DFT results

## Cu2CrGeSe4 (#121)
PET-OMat-S (machine-learned potential) results
second-order elastic constant C44: 21.95 GPa
Poisson's ratio (Hill): 0.373
longitudinal sound speed in the polycrystalline material: 3.909 km s⁻¹
shear sound speed (polycrystalline): 1.758 km s⁻¹
Debye temperature from elastic constants: 208.6 K

## Li2CaZrAs4 (#99), +1.5% (110) biaxial strain, out-of-plane dimension fixed
LDA results
density of electronic states g(E) within roughly 0.2 eV on either side of the Fermi level: 0.344 states/eV per atom

## Mn4Fe2PtNi3 (#99)
r²SCAN results
remark: doubtful: it relaxed to a cell whose proportions differ from the given one's by over 8%
density of electronic states g(E) within roughly 0.2 eV on either side of the Fermi level: 0.619 states/eV per atom
spin polarisation in the vicinity of the Fermi level: -55.12 %
maximum spin magnetic moment on a single atom: 3.721 μ_B

## wurtzite zinc monosulfide (#186), +1.5% isotropic strain within the (11-20) plane
GGA-PBEsol results
wavenumber of the lowest-lying optical phonon at the Brillouin zone centre (negative if imaginary): 70.63 cm-1

## V2AlB2 (#65)
r²SCAN results
remark: doubtful: it includes the strain energy of another functional's geometry
enthalpy of formation: -0.64 eV atom⁻¹

## Au2In2Bi (#164)
LDA results
computed energy gap: 0.00 eV

## KCN (Pmmn)
HSE results
computed min. direct gap: 7.199 eV
isotropic shear modulus μ (Hill approximation): 5.98 GPa
Hill Young's modulus E_H: 15.95 GPa
Poisson's ratio (Hill): 0.334
longitudinal sound speed in the polycrystalline material: 3.924 km s⁻¹
shear sound speed (polycrystalline): 1.959 km s⁻¹

## TiAg (#74)
EAM (force field) results
energy relative to the ordered R-3m structure: 14.44 meV/atom

## La2Co4InGa3 (P-4m2), +0.5% uniaxial strain along [001]
MACE-MPA-0 (machine-learned potential) results
energy difference ΔE with respect to the unstrained lattice: 0.089 meV/atom
σ_uniaxial (tensile > 0): 0.291 GPa

## TaTcIrAl (#216)
optB88-vdW results
density of electronic states g(E) within roughly 0.4 eV on either side of the Fermi level: 0.077 states/eV per atom

## CrFe3PtNi (#6)
LAK results
remark: doubtful
magnetic moment: 0.96 μB per atom

## Au5Ag4Sn (P3m1)
HSE results
computed energy gap: 0.00 eV

## V4Fe2NiPtSn4 (#82)
HSE results
density ρ: 8.734 g/cm3
nearest-neighbor distance averaged over all atoms: 2.461 Å
lattice parameter along the a axis: 5.845 Å
cell parameter along the c axis: 11.62 Å
average nearest-neighbor distance at the 10-coordinate V site: 2.764 Å

## Ru3Ni3GeSi5 (#99)
HSE results
wavenumber of the lowest-lying optical phonon at the Brillouin zone centre (negative if imaginary): 61.96 cm-1

## MgCoPd2B (#123)
HSE results
atomic volume: 13.0 Å³/atom

## Ca3ScNSb2 (#71)
MACE-MPA-0 (machine-learned potential) results
remark: without LO-TO splitting
highest phonon wavenumber at q = 0 (without LO–TO splitting): 391 cm-1

## Fe7Mn3 (#156)
r²SCAN results
enthalpy of formation: 0.60 eV atom⁻¹

## WTeO6 (#65), -1.6% isotropic strain within the (100) plane
PET-MAD-S 1.6 (machine-learned potential) results
atomic volume: 14.3 Å³/atom

## Co3NiS6 (#148)
PET-OMat-S (machine-learned potential) results
remark: without LO-TO splitting
highest phonon wavenumber at q = 0 (without LO–TO splitting): 366 cm-1

## Nb4Cu3 (#139)
r²SCAN results
density ρ: 8.688 g/cm3
nearest-neighbor distance averaged over all atoms: 2.683 Å
lattice parameter along the a axis: 2.760 Å
cell parameter along the c axis: 28.21 Å
d_avg (Nb site to first-shell neighbours): 2.963 Å

## ZrSeTe (C2/m), +0.8% uniaxial strain along [010]
HSE06+D3(BJ) results
remark: doubtful
computed min. direct gap: 0.611 eV

## CsAlTe2 (#71), under an applied pressure of 8 GPa
HSE results
d_max from Cs to its first coordination shell: 3.711 Å
volumetric strain: -29.80 %

## BaSb3 (P21/c), at 2 GPa
HSE results
computed energy gap: 0.75 eV

## Sn3TiSSe7 (#8)
HSE results
computed min. direct gap: 1.030 eV